Relaxed structures from a DFT study of CH3CH2I adsorbed on Ru(0001) precovered with 2.9 tmm per nm²

They can include metastable forms and reference structures, such as a clean host or a free molecule. Learned potentials proposed many of the starting structures, and made any amorphous part.

A slab (C14H23IRu64), relaxed in rev-vdW-DF2 with the first 32 atoms held:
102
Lattice="10.8425 0 0 -5.4212 9.3898 0 0 0 27.5" pbc="T T F"
Ru 0 1.565 6
Ru 2.711 1.565 6
Ru 5.421 1.565 6
Ru 8.132 1.565 6
Ru -1.355 3.912 6
Ru 1.355 3.912 6
Ru 4.066 3.912 6
Ru 6.777 3.912 6
Ru -2.711 6.26 6
Ru 0 6.26 6
Ru 2.711 6.26 6
Ru 5.421 6.26 6
Ru -4.066 8.607 6
Ru -1.355 8.607 6
Ru 1.355 8.607 6
Ru 4.066 8.607 6
Ru 1.355 0.783 8.138
Ru 4.066 0.783 8.138
Ru 6.777 0.783 8.138
Ru 9.487 0.783 8.138
Ru 0 3.13 8.138
Ru 2.711 3.13 8.138
Ru 5.421 3.13 8.138
Ru 8.132 3.13 8.138
Ru -1.355 5.477 8.138
Ru 1.355 5.477 8.138
Ru 4.066 5.477 8.138
Ru 6.777 5.477 8.138
Ru -2.711 7.825 8.138
Ru 0 7.825 8.138
Ru 2.711 7.825 8.138
Ru 5.421 7.825 8.138
Ru -0.001 1.573 10.262
Ru 2.716 1.568 10.257
Ru 5.421 1.569 10.258
Ru 8.139 1.566 10.256
Ru -1.349 3.893 10.254
Ru 1.354 3.907 10.278
Ru 4.071 3.906 10.261
Ru 6.786 3.905 10.277
Ru -2.715 6.269 10.257
Ru 0.017 6.27 10.25
Ru 2.723 6.265 10.278
Ru 5.424 6.263 10.283
Ru -4.063 8.602 10.278
Ru -1.35 8.609 10.274
Ru 1.364 8.606 10.278
Ru 4.072 8.612 10.258
Ru 1.345 0.798 12.3
Ru 6.787 0.796 12.301
Ru 6.758 5.45 12.325
Ru 1.39 5.474 12.306
Ru 4.065 5.47 12.306
Ru -1.345 5.556 12.319
Ru -2.727 7.834 12.308
Ru 0.022 7.836 12.305
Ru 4.06 0.743 12.353
Ru 9.488 0.805 12.376
Ru 2.692 3.124 12.363
Ru 5.427 3.116 12.363
Ru 0.001 3.192 12.374
Ru 8.12 3.187 12.359
Ru 2.708 7.825 12.378
Ru 5.43 7.82 12.377
C 8.131 4.182 14.324
C -0.179 4.038 14.41
C -1.403 4.85 14.406
C -1.332 6.284 14.429
C 9.508 0.588 14.53
C 4.017 0.747 14.515
C 4.026 2.194 14.501
C 2.782 2.934 14.518
C 5.285 2.914 14.507
C 2.809 7.808 14.55
C 4.074 8.522 14.524
H 7.293 4.869 14.584
C 5.33 7.795 14.551
H 0.702 4.61 14.75
H -2.235 6.833 14.734
H -0.396 6.747 14.769
H 3.09 0.286 14.885
H 4.92 0.27 14.915
H -0.412 1.021 14.938
H 6.135 2.333 14.886
H 1.916 2.373 14.893
H 8.029 3.266 14.929
H 5.236 3.921 14.945
H 2.861 6.782 14.936
H 5.269 6.769 14.934
H 8.61 1.051 14.956
H -0.257 3.096 14.974
H 2.849 3.941 14.951
H -4.665 8.351 14.972
H 1.967 8.372 14.967
H 4.703 2.329 17.108
H 3.554 0.085 17.371
I 6.73 0.68 17.629
C 4.843 1.711 18.001
C 3.705 0.744 18.236
H 2.775 1.317 18.393
H 5.052 2.348 18.867
H 3.877 0.12 19.123

A slab (C14H23IRu64), relaxed in rev-vdW-DF2 with the first 32 atoms held:
102
Lattice="10.8425 0 0 -5.4212 9.3898 0 0 0 27.5" pbc="T T F"
Ru 0 1.565 6
Ru 2.711 1.565 6
Ru 5.421 1.565 6
Ru 8.132 1.565 6
Ru -1.355 3.912 6
Ru 1.355 3.912 6
Ru 4.066 3.912 6
Ru 6.777 3.912 6
Ru -2.711 6.26 6
Ru 0 6.26 6
Ru 2.711 6.26 6
Ru 5.421 6.26 6
Ru -4.066 8.607 6
Ru -1.355 8.607 6
Ru 1.355 8.607 6
Ru 4.066 8.607 6
Ru 1.355 0.783 8.138
Ru 4.066 0.783 8.138
Ru 6.777 0.783 8.138
Ru 9.487 0.783 8.138
Ru 0 3.13 8.138
Ru 2.711 3.13 8.138
Ru 5.421 3.13 8.138
Ru 8.132 3.13 8.138
Ru -1.355 5.477 8.138
Ru 1.355 5.477 8.138
Ru 4.066 5.477 8.138
Ru 6.777 5.477 8.138
Ru -2.711 7.825 8.138
Ru 0 7.825 8.138
Ru 2.711 7.825 8.138
Ru 5.421 7.825 8.138
Ru -1.354 3.91 10.249
Ru -2.7 6.244 10.249
Ru 0.008 1.558 10.275
Ru 2.723 1.571 10.278
Ru 5.42 1.575 10.256
Ru 8.138 1.56 10.264
Ru 1.375 3.917 10.261
Ru 4.076 3.912 10.261
Ru 6.772 3.911 10.27
Ru 0.006 6.241 10.267
Ru 2.723 6.251 10.265
Ru 5.425 6.256 10.272
Ru -4.058 8.614 10.26
Ru -1.349 8.613 10.252
Ru 1.369 8.608 10.269
Ru 4.068 8.604 10.284
Ru 6.793 0.729 12.348
Ru 1.359 0.788 12.309
Ru 9.519 0.777 12.349
Ru 0.006 3.129 12.308
Ru 8.139 3.151 12.297
Ru -1.354 5.527 12.349
Ru -2.773 7.842 12.313
Ru 0.014 7.801 12.276
Ru 2.71 7.828 12.306
Ru 5.434 7.865 12.32
Ru 4.074 0.758 12.359
Ru 2.712 3.135 12.369
Ru 5.472 3.095 12.38
Ru 6.793 5.449 12.362
Ru 1.342 5.505 12.352
Ru 4.078 5.498 12.364
C -3.536 7.92 14.346
C -1.494 6.346 14.394
C -2.922 6.61 14.409
C 6.758 0.277 14.484
C 4.3 0.623 14.504
C 5.636 1.181 14.479
C 5.88 2.618 14.473
C 2.59 3.41 14.509
C 2.583 4.859 14.486
C 7.064 5.457 14.503
C 1.341 5.564 14.51
C 3.829 5.582 14.501
H 6.214 7.881 14.543
H -0.837 7.192 14.636
I -1.044 2.297 14.661
H 6.911 2.845 14.759
H 1.102 8.633 14.767
H 7.682 0.633 14.941
H 1.673 2.968 14.903
H 7.583 4.567 14.865
H 0.507 4.983 14.899
H 1.386 6.587 14.902
H 3.761 6.613 14.873
H -3.067 8.752 14.87
H -1.135 8.987 14.876
H 3.522 1.227 14.973
H 3.477 2.993 14.979
H 4.638 5.02 14.961
H -1.225 5.467 14.993
H 6.131 5.645 15.027
H 5.185 3.223 15.064
H 1.094 0.834 15.699
H 4.458 8.67 15.69
C 0.165 1.04 16.241
C 4.766 9.221 16.594
H 0.321 1.763 17.05
H 9.279 0.101 17.153
H 5.35 8.522 17.219

A slab (C14H23IRu64), relaxed in rev-vdW-DF2 with the first 32 atoms held:
102
Lattice="10.8425 0 0 -5.4212 9.3898 0 0 0 27.5" pbc="T T F"
Ru 0 1.565 6
Ru 2.711 1.565 6
Ru 5.421 1.565 6
Ru 8.132 1.565 6
Ru -1.355 3.912 6
Ru 1.355 3.912 6
Ru 4.066 3.912 6
Ru 6.777 3.912 6
Ru -2.711 6.26 6
Ru 0 6.26 6
Ru 2.711 6.26 6
Ru 5.421 6.26 6
Ru -4.066 8.607 6
Ru -1.355 8.607 6
Ru 1.355 8.607 6
Ru 4.066 8.607 6
Ru 1.355 0.783 8.138
Ru 4.066 0.783 8.138
Ru 6.777 0.783 8.138
Ru 9.487 0.783 8.138
Ru 0 3.13 8.138
Ru 2.711 3.13 8.138
Ru 5.421 3.13 8.138
Ru 8.132 3.13 8.138
Ru -1.355 5.477 8.138
Ru 1.355 5.477 8.138
Ru 4.066 5.477 8.138
Ru 6.777 5.477 8.138
Ru -2.711 7.825 8.138
Ru 0 7.825 8.138
Ru 2.711 7.825 8.138
Ru 5.421 7.825 8.138
Ru 0.004 1.562 10.265
Ru 2.728 1.555 10.269
Ru 5.428 1.563 10.252
Ru 8.142 1.561 10.287
Ru -1.353 3.908 10.267
Ru 1.365 3.916 10.26
Ru 4.068 3.913 10.25
Ru 6.774 3.917 10.267
Ru -2.713 6.25 10.258
Ru 0.015 6.259 10.295
Ru 2.713 6.257 10.264
Ru 5.419 6.26 10.294
Ru -4.071 8.601 10.258
Ru -1.348 8.601 10.254
Ru 1.363 8.601 10.261
Ru 4.067 8.597 10.26
Ru 1.369 0.775 12.282
Ru 6.758 0.796 12.314
Ru -0.001 3.135 12.299
Ru 2.685 3.087 12.333
Ru 5.426 3.127 12.292
Ru 8.105 3.125 12.337
Ru -1.358 5.467 12.325
Ru 6.768 5.482 12.308
Ru -2.734 7.833 12.306
Ru 4.109 0.75 12.404
Ru 9.528 0.818 12.355
Ru 4.074 5.43 12.371
Ru 1.351 5.468 12.378
Ru 0.005 7.799 12.355
Ru 5.439 7.841 12.38
Ru 2.719 7.862 12.371
C -2.346 9.206 14.21
C 5.286 1.052 14.326
H -2.753 8.173 14.382
C -0.902 9.211 14.412
H 6.369 0.931 14.534
C 9.747 0.933 14.516
C 2.412 3.006 14.471
C 2.611 4.431 14.486
C 3.964 4.965 14.493
C 1.444 5.277 14.528
C -0.242 7.923 14.495
C 5.467 8.089 14.536
C 2.964 8.253 14.485
C 4.268 8.889 14.486
H 2.444 0.552 14.717
I -2.102 4.292 14.698
H 4.917 1.968 14.795
H 1.407 2.69 14.784
H 4.718 4.221 14.788
H -0.887 7.113 14.85
H -0.153 1.373 14.864
H 8.867 1.426 14.937
H 0.56 4.775 14.927
H -4.518 8.621 14.947
H 2.197 8.929 14.872
H 3.193 2.418 14.955
H 1.574 6.263 14.96
H 5.343 7.11 14.997
H 2.948 7.299 15.013
H 0.714 7.933 15.01
H 4.083 5.889 15.064
H 6.451 5.616 15.345
C 7.144 5.19 16.074
H -2.618 7.027 16.483
H 6.715 4.301 16.554
C -3.08 6.184 17.02
H -2.312 5.724 17.66
H 6.985 6.603 17.682

A slab (C14H23IRu64), relaxed in rev-vdW-DF2 with the first 32 atoms held:
102
Lattice="10.8425 0 0 -5.4212 9.3898 0 0 0 27.5" pbc="T T F"
Ru 0 1.565 6
Ru 2.711 1.565 6
Ru 5.421 1.565 6
Ru 8.132 1.565 6
Ru -1.355 3.912 6
Ru 1.355 3.912 6
Ru 4.066 3.912 6
Ru 6.777 3.912 6
Ru -2.711 6.26 6
Ru 0 6.26 6
Ru 2.711 6.26 6
Ru 5.421 6.26 6
Ru -4.066 8.607 6
Ru -1.355 8.607 6
Ru 1.355 8.607 6
Ru 4.066 8.607 6
Ru 1.355 0.783 8.138
Ru 4.066 0.783 8.138
Ru 6.777 0.783 8.138
Ru 9.487 0.783 8.138
Ru 0 3.13 8.138
Ru 2.711 3.13 8.138
Ru 5.421 3.13 8.138
Ru 8.132 3.13 8.138
Ru -1.355 5.477 8.138
Ru 1.355 5.477 8.138
Ru 4.066 5.477 8.138
Ru 6.777 5.477 8.138
Ru -2.711 7.825 8.138
Ru 0 7.825 8.138
Ru 2.711 7.825 8.138
Ru 5.421 7.825 8.138
Ru 5.428 1.546 10.252
Ru 0.011 1.557 10.258
Ru 2.715 1.569 10.279
Ru 8.14 1.56 10.273
Ru -1.351 3.913 10.278
Ru 1.37 3.908 10.26
Ru 4.054 3.919 10.252
Ru 6.796 3.914 10.255
Ru -2.697 6.255 10.281
Ru 0.008 6.255 10.258
Ru 2.72 6.251 10.256
Ru 5.421 6.255 10.278
Ru -4.065 8.608 10.261
Ru -1.345 8.596 10.279
Ru 1.359 8.603 10.277
Ru 4.079 8.603 10.258
Ru 4.042 0.753 12.311
Ru 6.779 0.762 12.306
Ru 0.018 3.13 12.299
Ru 5.487 3.087 12.318
Ru 8.154 3.139 12.307
Ru 6.781 5.511 12.319
Ru -2.709 7.826 12.305
Ru 2.721 7.81 12.297
Ru 1.36 0.797 12.366
Ru 9.457 0.802 12.356
Ru 2.765 3.095 12.373
Ru -1.353 5.471 12.379
Ru 1.384 5.463 12.372
Ru 4.125 5.457 12.363
Ru 0.01 7.829 12.38
Ru 5.414 7.822 12.364
C 4.921 4.929 14.347
C 6.111 2.709 14.423
C 3.59 2.769 14.393
C 4.887 3.46 14.406
C 10.7 0.102 14.507
C 1.111 0.829 14.512
C 9.442 0.814 14.525
C -1.295 5.571 14.547
C 1.218 5.571 14.531
C -0.04 6.302 14.524
C 5.297 8.042 14.509
H 5.918 5.339 14.615
C -0.034 7.753 14.552
H 3.673 1.713 14.709
H 7.028 3.229 14.733
H 6.064 1.662 14.752
H 8.583 0.249 14.91
H 9.484 1.84 14.912
H 1.037 1.86 14.88
H 1.147 4.559 14.949
H 4.147 5.44 14.944
H -2.147 6.136 14.941
H 2.065 6.132 14.946
H 4.377 7.579 14.889
H 6.206 7.602 14.94
H -0.947 8.214 14.947
H 1.95 0.285 14.966
H 2.795 3.266 14.972
H -1.229 4.559 14.968
H 0.879 8.202 14.964
H 7.435 4.775 16.619
H 5.653 6.556 16.992
H 6.069 4.132 17.559
C 6.901 4.856 17.576
I -2.932 7.766 17.749
C 6.343 6.246 17.785
H 7.592 4.571 18.38
H 5.866 6.376 18.761

A slab (C14H23IRu64), relaxed in rev-vdW-DF2 with the first 32 atoms held:
102
Lattice="10.8425 0 0 -5.4212 9.3898 0 0 0 27.5" pbc="T T F"
Ru 0 1.565 6
Ru 2.711 1.565 6
Ru 5.421 1.565 6
Ru 8.132 1.565 6
Ru -1.355 3.912 6
Ru 1.355 3.912 6
Ru 4.066 3.912 6
Ru 6.777 3.912 6
Ru -2.711 6.26 6
Ru 0 6.26 6
Ru 2.711 6.26 6
Ru 5.421 6.26 6
Ru -4.066 8.607 6
Ru -1.355 8.607 6
Ru 1.355 8.607 6
Ru 4.066 8.607 6
Ru 1.355 0.783 8.138
Ru 4.066 0.783 8.138
Ru 6.777 0.783 8.138
Ru 9.487 0.783 8.138
Ru 0 3.13 8.138
Ru 2.711 3.13 8.138
Ru 5.421 3.13 8.138
Ru 8.132 3.13 8.138
Ru -1.355 5.477 8.138
Ru 1.355 5.477 8.138
Ru 4.066 5.477 8.138
Ru 6.777 5.477 8.138
Ru -2.711 7.825 8.138
Ru 0 7.825 8.138
Ru 2.711 7.825 8.138
Ru 5.421 7.825 8.138
Ru 0 1.571 10.26
Ru 2.717 1.568 10.258
Ru 5.42 1.569 10.258
Ru 8.14 1.569 10.258
Ru -1.35 3.894 10.253
Ru 1.356 3.907 10.277
Ru 4.072 3.906 10.261
Ru 6.787 3.906 10.276
Ru -2.716 6.268 10.256
Ru 0.015 6.269 10.254
Ru 2.721 6.265 10.281
Ru 5.421 6.264 10.281
Ru -4.063 8.603 10.278
Ru -1.351 8.608 10.273
Ru 1.364 8.604 10.278
Ru 4.071 8.612 10.258
Ru 1.348 0.796 12.299
Ru 6.788 0.796 12.298
Ru 1.387 5.466 12.313
Ru 4.068 5.47 12.308
Ru 6.749 5.461 12.315
Ru -1.35 5.555 12.324
Ru -2.729 7.831 12.308
Ru 0.023 7.837 12.305
Ru 4.064 0.738 12.357
Ru 9.488 0.808 12.376
Ru 2.701 3.119 12.361
Ru 5.434 3.117 12.359
Ru 0.01 3.191 12.366
Ru 8.127 3.19 12.365
Ru 2.708 7.826 12.379
Ru 5.429 7.825 12.376
C -0.094 4.08 14.381
C 8.21 4.086 14.374
C -1.361 4.823 14.414
C -1.358 6.258 14.44
C 9.479 0.606 14.532
C 4.062 0.719 14.527
C 4.063 2.164 14.5
C 2.812 2.897 14.51
C 5.316 2.894 14.501
C 5.332 7.83 14.547
C 4.066 8.54 14.524
C 2.808 7.815 14.551
H 0.768 4.703 14.688
H 7.351 4.716 14.677
H -2.279 6.763 14.761
H -0.437 6.76 14.766
H 3.148 0.25 14.914
H 4.978 0.249 14.911
H 8.565 1.05 14.947
H 1.952 2.324 14.882
H 6.175 2.316 14.867
H 2.868 3.901 14.95
H 5.264 3.897 14.944
H 2.867 6.79 14.936
H 5.288 6.807 14.939
H -0.456 1.059 14.952
H -0.091 3.142 14.959
H 8.2 3.15 14.957
H -4.67 8.401 14.96
H 1.962 8.373 14.969
H 3.923 2.733 17.106
H 6.43 3.099 17.278
I 4.122 5.35 17.572
C 4.378 3.221 17.975
C 5.832 2.854 18.166
H 5.908 1.766 18.336
H 3.767 3.04 18.865
H 6.271 3.366 19.033

A slab (C14H23IRu64), relaxed in rev-vdW-DF2 with the first 32 atoms held:
102
Lattice="10.8425 0 0 -5.4212 9.3898 0 0 0 27.5" pbc="T T F"
Ru 0 1.565 6
Ru 2.711 1.565 6
Ru 5.421 1.565 6
Ru 8.132 1.565 6
Ru -1.355 3.912 6
Ru 1.355 3.912 6
Ru 4.066 3.912 6
Ru 6.777 3.912 6
Ru -2.711 6.26 6
Ru 0 6.26 6
Ru 2.711 6.26 6
Ru 5.421 6.26 6
Ru -4.066 8.607 6
Ru -1.355 8.607 6
Ru 1.355 8.607 6
Ru 4.066 8.607 6
Ru 1.355 0.783 8.138
Ru 4.066 0.783 8.138
Ru 6.777 0.783 8.138
Ru 9.487 0.783 8.138
Ru 0 3.13 8.138
Ru 2.711 3.13 8.138
Ru 5.421 3.13 8.138
Ru 8.132 3.13 8.138
Ru -1.355 5.477 8.138
Ru 1.355 5.477 8.138
Ru 4.066 5.477 8.138
Ru 6.777 5.477 8.138
Ru -2.711 7.825 8.138
Ru 0 7.825 8.138
Ru 2.711 7.825 8.138
Ru 5.421 7.825 8.138
Ru 0.016 1.559 10.26
Ru 2.715 1.559 10.264
Ru 5.418 1.561 10.256
Ru 8.143 1.557 10.263
Ru -1.335 3.897 10.256
Ru 1.361 3.896 10.296
Ru 4.069 3.901 10.254
Ru 6.781 3.919 10.269
Ru 2.717 6.247 10.284
Ru -2.698 6.257 10.254
Ru 0.013 6.259 10.264
Ru 5.423 6.255 10.253
Ru -4.057 8.604 10.261
Ru -1.354 8.611 10.27
Ru 1.36 8.595 10.261
Ru 4.067 8.612 10.285
Ru 6.774 0.76 12.284
Ru 5.478 3.117 12.337
Ru 8.136 3.136 12.279
Ru -1.357 5.447 12.306
Ru 1.366 5.475 12.34
Ru 4.088 5.466 12.298
Ru 0.007 7.828 12.302
Ru 2.716 7.796 12.342
Ru 5.418 7.797 12.31
Ru 1.321 0.761 12.376
Ru 4.094 0.766 12.366
Ru 9.439 0.791 12.358
Ru -0.021 3.12 12.382
Ru 2.747 3.137 12.372
Ru 6.794 5.526 12.395
Ru -2.673 7.831 12.353
C -2.696 5.095 14.226
C 5.964 6.375 14.318
H -1.61 5.247 14.44
C -3.43 6.337 14.41
C 0.847 0.742 14.49
C 4.261 0.901 14.516
C 9.21 0.904 14.52
C -0.351 1.562 14.5
C 4.372 2.34 14.489
C 5.691 2.917 14.476
C -0.249 3.004 14.54
C 3.211 3.22 14.497
H 5.515 7.366 14.531
C -2.65 7.555 14.495
H 7.792 4.173 14.696
I 1.535 6.926 14.697
H 6.485 2.225 14.786
H 3.451 4.248 14.804
H 5.368 5.584 14.777
H 5.161 0.383 14.873
H 8.363 1.507 14.866
H -1.14 3.483 14.944
H -1.628 7.404 14.861
H -4.786 9.126 14.861
H 3.777 9.275 14.919
H 3.356 0.497 14.959
H 1.693 1.183 15.021
H 0.661 3.414 14.983
H 5.782 3.886 14.968
H -3.146 8.374 15.007
H 2.351 2.842 15.052
H 3.917 6.353 16.174
C 2.912 6.419 16.604
H 2.53 5.437 16.906
H 3.045 8.502 17.196
C 2.713 7.531 17.596
H 1.66 7.629 17.899
H 3.298 7.341 18.515
